DFT results

Calculations on SiH3CH3* ⟶ CH3* + SiH3* on Ru/Si-terminated RuSi(110) with the CsCl structure and an Si areal density of 14.4 per nm² (cell cross-section 0.97 nm^2) with harmonic transition-state theory on r2SCAN+rVV10//rev-vdW-DF2 (remark: the same calculation in rev-vdW-DF2 missed its lab check on clean surfaces' barriers) yield a log10 of the forward rate constant in s⁻¹ at 200 °C of -10.7, a log10 of the forward rate constant in s⁻¹ at 300 °C of -6.8, a log10 of the forward rate constant in s⁻¹ at 400 °C of -4.1 and a log10 of the reactive sticking coefficient at 300 °C of -19.2.